## In2 S1 Se1 (P3m1), free-standing 2D crystal, 3 monolayers
PBE+D3(BJ) results
hole mass (harmonic mean over directions): 2.131 m_e

## tricobalt tetraselenide, film, in (001) orientation,, approx. thickness 11 Å, Te instead of the outermost Se
DFT (PBEsol) results
work function: 4.64 eV